First-principles data

formula	symmetry	theory	result
BaPt<sub>2</sub>Zn<sub>2</sub> intermetallic	I4/mmm, no. 139	SevenNet-0 (machine-learned potential)	shear modulus (Hill average) 20.03 GPa; Young's modulus (Hill average) 55.63 GPa; elastic constant C11 104.0 GPa; elastic constant C12 59.88 GPa; elastic constant C13 80.50 GPa; elastic constant C33 113.2 GPa
cesium lanthanum titanium oxide CsLaTi<sub>2</sub>O<sub>6</sub>	C2/m, no. 12	SevenNet-0 (machine-learned potential)	shear modulus (Hill average) 35.34 GPa; Young's modulus (Hill average) 93.37 GPa; Poisson's ratio (Hill average) 0.321; longitudinal speed of sound in a polycrystal 5.578 km/s; transverse speed of sound in a polycrystal 2.862 km/s; elastic Debye temperature 365.2 K
calcium aluminum sulfide Ca<sub>3</sub>Al<sub>2</sub>S<sub>6</sub>	R3, no. 146	PBEsol	shear modulus (Hill average) 11.98 GPa; Young's modulus (Hill average) 31.41 GPa; elastic constant C11 40.78 GPa; elastic constant C12 22.24 GPa; elastic constant C13 15.49 GPa
Sn<sub>2</sub>Cu<sub>2</sub>As<sub>3</sub>Sb	C2, no. 5	MACE-MPA-0 (machine-learned potential)	shear modulus (Hill average) 17.86 GPa; Young's modulus (Hill average) 48.47 GPa; Poisson's ratio (Hill average) 0.357; longitudinal speed of sound in a polycrystal 3.770 km/s; transverse speed of sound in a polycrystal 1.777 km/s; elastic Debye temperature 200.7 K
NbRh<sub>5</sub> intermetallic	Cmmm, no. 65	PET-OMAD-S (machine-learned potential)	shear modulus (Hill average) 150.7 GPa; Young's modulus (Hill average) 380.6 GPa; Poisson's ratio (Hill average) 0.263; longitudinal speed of sound in a polycrystal 6.245 km/s; transverse speed of sound in a polycrystal 3.542 km/s; elastic Debye temperature 486.5 K
SrBi2S4	Cmcm	PET-OMat-S (machine-learned potential)	shear modulus (Hill average) 22.77 GPa; Young's modulus (Hill average) 59.95 GPa; Poisson's ratio (Hill average) 0.316; longitudinal speed of sound in a polycrystal 3.887 km/s; transverse speed of sound in a polycrystal 2.014 km/s; elastic Debye temperature 224.3 K
K<sub>2</sub>I<sub>3</sub>Cl	P-1, no. 2	PET-OMAD-S (machine-learned potential)	shear modulus (Hill average) 3.72 GPa; Young's modulus (Hill average) 9.75 GPa; highest zone-centre vibration of the computed cell 212.3 cm⁻¹; Poisson's ratio (Hill average) 0.311; longitudinal speed of sound in a polycrystal 2.075 km/s; transverse speed of sound in a polycrystal 1.087 km/s
InAgSeS	Pm, no. 6	PET-OMat-S (machine-learned potential)	shear modulus (Hill average) 12.14 GPa; Young's modulus (Hill average) 33.15 GPa; highest zone-centre vibration of the computed cell 319.6 cm⁻¹; energy of mixing from AgInS2 and AgInSe2 in the Pmn21 structure 3.392 meV/atom; Poisson's ratio (Hill average) 0.365; longitudinal speed of sound in a polycrystal 3.361 km/s
RbClF<sub>2</sub>	C2/m, no. 12	PBEsol	shear modulus (Hill average) 2.84 GPa; Young's modulus (Hill average) 7.87 GPa; Poisson's ratio (Hill average) 0.386; longitudinal speed of sound in a polycrystal 2.399 km/s; transverse speed of sound in a polycrystal 1.032 km/s
ZnMg<sub>3</sub>STe<sub>3</sub>	R3m, no. 160	MACE-MPA-0 (machine-learned potential)	shear modulus (Hill average) 16.30 GPa; Young's modulus (Hill average) 43.57 GPa; elastic constant C11 70.65 GPa; elastic constant C12 33.55 GPa; elastic constant C13 28.33 GPa; elastic constant C33 77.06 GPa
IrPtSn4	P4/mmm	PET-OMat-S (machine-learned potential)	shear modulus (Hill average) 25.09 GPa; Young's modulus (Hill average) 69.18 GPa; elastic constant C11 128.0 GPa; elastic constant C12 85.70 GPa; elastic constant C13 73.28 GPa; elastic constant C33 136.2 GPa
Ge5SSe2Te2	Cm	PBEsol	shear modulus (Hill average) 31.92 GPa; Young's modulus (Hill average) 77.75 GPa; Poisson's ratio (Hill average) 0.218; longitudinal speed of sound in a polycrystal 3.905 km/s; transverse speed of sound in a polycrystal 2.345 km/s
TiTaCd<sub>2</sub> intermetallic	P4/mmm, no. 123	MACE-MPA-0 (machine-learned potential)	shear modulus (Hill average) 37.84 GPa; Young's modulus (Hill average) 102.9 GPa; elastic constant C11 203.2 GPa; elastic constant C12 81.50 GPa; elastic constant C13 97.89 GPa; elastic constant C33 147.6 GPa
HgCu<sub>2</sub>SiS<sub>4</sub>	I-42m, no. 121	r2SCAN	shear modulus (Hill average) 30.75 GPa; Young's modulus (Hill average) 81.89 GPa; elastic constant C11 109.6 GPa; elastic constant C12 70.47 GPa; elastic constant C13 67.07 GPa
AgAuNi10	C2/m	EAM (force field)	shear modulus (Hill average) 56.79 GPa; Young's modulus (Hill average) 150.4 GPa; highest zone-centre vibration of the computed cell 285.8 cm⁻¹; energy of mixing from AuNi5 and AgNi5 in the Cmmm structure -1.161 meV/atom; Poisson's ratio (Hill average) 0.325; longitudinal speed of sound in a polycrystal 4.606 km/s
Zr2Pt2PbSi	R3m	PET-OMat-S (machine-learned potential)	shear modulus (Hill average) 60.41 GPa; Young's modulus (Hill average) 157.4 GPa; elastic constant C11 217.0 GPa; elastic constant C12 94.06 GPa; elastic constant C13 89.19 GPa; elastic constant C33 219.1 GPa
lanthanum scandium arsenide LaScAs	P4/nmm, no. 129	MACE-MPA-0 (machine-learned potential)	shear modulus (Hill average) 33.38 GPa; Young's modulus (Hill average) 84.06 GPa; elastic constant C11 102.0 GPa; elastic constant C12 56.98 GPa; elastic constant C13 28.30 GPa; elastic constant C33 96.78 GPa
Ti3HfAl8	P3m1	MACE-MPA-0 (machine-learned potential)	shear modulus (Hill average) 78.29 GPa; Young's modulus (Hill average) 197.8 GPa; elastic constant C11 252.1 GPa; elastic constant C12 77.13 GPa; elastic constant C13 89.18 GPa; elastic constant C33 239.5 GPa
Pt<sub>5</sub>SiP	P4/mmm, no. 123	PET-OMat-S (machine-learned potential)	shear modulus (Hill average) 42.87 GPa; Young's modulus (Hill average) 120.6 GPa; elastic constant C11 267.9 GPa; elastic constant C12 245.0 GPa; elastic constant C13 154.7 GPa; elastic constant C33 299.8 GPa
TaGeP	P4/nmm, no. 129	PET-MAD-S 1.6 (machine-learned potential)	shear modulus (Hill average) 86.07 GPa; Young's modulus (Hill average) 216.3 GPa; elastic constant C11 249.2 GPa; elastic constant C12 121.5 GPa; elastic constant C13 55.96 GPa; elastic constant C33 369.6 GPa
strontium zinc phosphide SrZn<sub>2</sub>P<sub>2</sub>	I4/mmm, no. 139	PET-OMat-S (machine-learned potential)	shear modulus (Hill average) 21.47 GPa; Young's modulus (Hill average) 56.99 GPa; elastic constant C11 133.0 GPa; elastic constant C12 15.08 GPa; elastic constant C13 26.13 GPa; elastic constant C33 96.75 GPa
CaZnGa<sub>2</sub> intermetallic	R-3m, no. 166	PET-OMAD-S (machine-learned potential)	shear modulus (Hill average) 29.26 GPa; Young's modulus (Hill average) 73.12 GPa; elastic constant C11 108.2 GPa; elastic constant C12 32.99 GPa; elastic constant C13 26.89 GPa; elastic constant C33 63.52 GPa
zirconium niobium vanadium nitride Zr<sub>2</sub>NbVN<sub>4</sub>	Pmm2, no. 25	PET-OMat-S (machine-learned potential)	shear modulus (Hill average) 118.8 GPa; Young's modulus (Hill average) 307.0 GPa; Poisson's ratio (Hill average) 0.292; longitudinal speed of sound in a polycrystal 7.498 km/s; transverse speed of sound in a polycrystal 4.066 km/s; elastic Debye temperature 606.6 K
ZnSiSb<sub>2</sub>	I-42d, no. 122	PET-MAD-S 1.6 (machine-learned potential)	shear modulus (Hill average) 30.42 GPa; Young's modulus (Hill average) 77.13 GPa; elastic constant C11 81.87 GPa; elastic constant C12 41.83 GPa; elastic constant C13 42.00 GPa; elastic constant C33 83.00 GPa